Calculated properties

According to r²SCAN, a neutral Si vacancy in Nb2Ni3Si (P63/mmc) (36-atom cell) (remark: doubtful: the average over energy may be far from the value at the Fermi level itself, and can even change the other way) has a DOS within ~0.4 eV of E_F of 1.169 states/eV per atom. According to r²SCAN+SOC, neptunia (110) (Fm-3m, #225) (3.8 Å film) has an IP of 3.67 eV. At the DFT-LDA level, a neutral N vacancy (site 1 of 3) in InAl2N3 (Cc) (36-atom cell) shows a calculated largest E_g near the Fermi energy of 2.234 eV and a calculated energy separation between the highest filled and lowest empty states of 0.000 eV. At the r²SCAN+rVV10 level, I substituting for S in 1T-TaS2 (P-3m1) (12.5% I) shows a DOS within ~0.4 eV of E_F of 0.498 states/eV per atom. According to optB88-vdW, the (100) surface of Ca6AuAg (I4/mmm) (5.2 Å film) has a DOS within ~0.2 eV of E_F of 0.979 states/eV per atom. According to GGA-PBEsol, a nitrogen-for-oxygen substitution (site 4 of 4) in K2H2Co3V2O10 (C2/m, #12) (1 in 20) has a DOS within ~0.4 eV of E_F of 0.430 states/eV per atom, a spin polarisation near the Fermi level of -66.63 %, a total magnetization of the cell of 18.89 Bohr magnetons and a maximum local spin moment of 2.570 Bohr magnetons. At the GGA-PBEsol level, a slab model of the (010) surface of Sr2Ag2Ge (about 12 Å thick (on the ordered crystal's own axes), with Cd for the outermost Ag) shows a DOS within ~0.2 eV of E_F of 0.433 states/eV per atom. At the PET-OMat-S (machine-learned potential) level, Hg3Zn3Se3STe2 (Cm, #8) shows an average volume per atom of 28.4 Å³ per atom.